{"compound": "monoclinic Zn3AsBrCl2", "space_group": "Pm, monoclinic", "method": "LDA", "remark": "doubtful: it includes the strain energy of another functional's geometry", "energy of mixing from Zn3AsCl3 and Zn3AsBr3 in the Pm structure [meV/atom]": 0.891}
{"compound": "trigonal RbAgTiF6", "space_group": "P312, trigonal", "system": "on the lattice of KAgTiF6", "method": "r2SCAN", "mean distance to the nearest neighbour [Å]": 2.026, "mean distance from the Rb site to its 6 nearest neighbours [Å]": 2.724}